Computed values

hydroxylated w-ZnO(0001) with a bridging OH coverage of 5.6 nm⁻², Cl atom (bonded to Zn of the surface) of reacted Si2Cl6 (split into Cl5Si2 (on O) and Cl (on Zn)), at a coverage of 0.92/nm² by PBEsol ΔSCF on r2SCAN+rVV10 geometries (remark: not checked against measurements; the slab has an unscreened polarization field; other products may be lower) -> core-level Cl 2p3/2 binding-energy shift (relative to Cl bonded to Si in gaseous Si2Cl6) -4.86 eV
amorphous Si3N4 surface bearing 4.3 F nm⁻² and 4.3 NH nm⁻², Cl atom (bonded to Hf; one of 4 alike) of intact adsorbed HfCl4, at a coverage of 0.86/nm² by r2SCAN ΔSCF on r2SCAN+rVV10 geometries (remark: not checked against measurements; one small patch, and a learned potential made the glass; the surface is metastable, as it has a lower form) -> core-level Cl 2p3/2 binding-energy shift (relative to Cl bonded to Hf in gaseous HfCl4) -2.21 eV, initial-state part of the Cl 2p3/2 shift (relative to Cl bonded to Hf in gaseous HfCl4) -1.23 eV, final-state (screening) part of the Cl 2p3/2 shift (relative to Cl bonded to Hf in gaseous HfCl4) -0.98 eV
bare Co(0001) slab, Cl atom (in Cl3OW; bonded to W, and to Co of the surface) of reacted WOCl4 (split into Cl3OW (on Co) and Cl (on Co)), at a coverage of 1.19/nm² by r2SCAN ΔSCF on r2SCAN+rVV10 geometries (remark: not checked against measurements; other products may be lower) -> core-level Cl 2p3/2 binding-energy shift (relative to Cl bonded to W in gaseous WOCl4, after adding the adsorbate-free surface's work function) -2.26 eV, initial-state part of the Cl 2p3/2 shift (relative to Cl bonded to W in gaseous WOCl4, after adding the adsorbate-free surface's work function) 0.22 eV, final-state (screening) part of the Cl 2p3/2 shift (relative to Cl bonded to W in gaseous WOCl4, after adding the adsorbate-free surface's work function) -2.48 eV
(101)-oriented α-cristobalite SiO2 with a single-silanol surface concentration of 4.9 × 10¹⁴ cm⁻², Cl atom (in CH3Cl3Ta; bonded to Ta; accepting an H bond from O; one of 3 alike) of the adsorbed product of the step O-TaCl4* + AlMe3 → O-TaMeCl3* + AlMe2Cl (earlier: TaCl5 binds at O-H and loses Cl as HCl), at a coverage of 0.61/nm² by PBEsol ΔSCF on r2SCAN+rVV10 geometries (remark: not checked against measurements; the product may have lower forms) -> core-level Cl 2p3/2 binding-energy shift (relative to Cl bonded to Ta in gaseous TaCl5, a mean over 5 such atoms) -0.99 eV
Si(100)-(2×1) with every dimer capped by one OH and one H, the OH groups aligned on one side of the row, Cl atom (bonded to Nb; Cl-Nb 2.33 Å; one of 4 alike) of intact adsorbed NbCl5, at a coverage of 0.85/nm² by r2SCAN ΔSCF on r2SCAN+rVV10 geometries (remark: not checked against measurements; the surface is metastable, as it has a lower form; less sure, as electrons probably drifted into a level that the hole pulls down) -> core-level Cl 2p3/2 binding-energy shift (relative to Cl bonded to Nb in gaseous NbCl5, a mean over 5 such atoms) -2.49 eV, final-state (screening) part of the Cl 2p3/2 shift (relative to Cl bonded to Nb in gaseous NbCl5, a mean over 5 such atoms) -1.42 eV
F-terminated amorphous Al2O3 (7.2 F nm⁻²), Cl atom (bonded to Ta; Cl-Ta 2.26 Å; one of 2 alike) of intact adsorbed TaCl5, at a coverage of 0.90/nm² by HSE06 ΔSCF on r2SCAN+rVV10 geometries (remark: not checked against measurements; one small patch, and a learned potential made the glass; the surface is metastable, as it has a lower form; a bond of the surface opens) -> core-level Cl 2p3/2 binding-energy shift (relative to Cl bonded to Ta in gaseous TaCl5, a mean over 5 such atoms) -0.34 eV
bare, unpassivated (100) TiN, Cl atom (bonded to Ti of the surface) of the adsorbed product of the step AlCl3 → AlCl2* + Cl*, at a coverage of 0.86/nm² by r2SCAN ΔSCF on r2SCAN+rVV10 geometries (remark: not checked against measurements; the product may have lower forms) -> core-level Cl 2p3/2 binding-energy shift (relative to Cl bonded to Al in gaseous AlCl3, after adding the adsorbate-free surface's work function) -5.74 eV, initial-state part of the Cl 2p3/2 shift (relative to Cl bonded to Al in gaseous AlCl3, after adding the adsorbate-free surface's work function) -3.02 eV, final-state (screening) part of the Cl 2p3/2 shift (relative to Cl bonded to Al in gaseous AlCl3, after adding the adsorbate-free surface's work function) -2.72 eV
bare Cu(111) slab, Cl atom (bonded to 3 Cu of the surface; one of 2 alike) of the adsorbed product of the step MoCl4* → MoCl3* + Cl* (earlier: MoCl5 dissociates at its bond to Cl), at a coverage of 1.14/nm² by r2SCAN ΔSCF on r2SCAN+rVV10 geometries (remark: not checked against measurements; the product may have lower forms) -> core-level Cl 2p3/2 binding-energy shift (relative to Cl bonded to H in gaseous HCl, after adding the adsorbate-free surface's work function) -4.25 eV, initial-state part of the Cl 2p3/2 shift (relative to Cl bonded to H in gaseous HCl, after adding the adsorbate-free surface's work function) 0.10 eV, final-state (screening) part of the Cl 2p3/2 shift (relative to Cl bonded to H in gaseous HCl, after adding the adsorbate-free surface's work function) -4.35 eV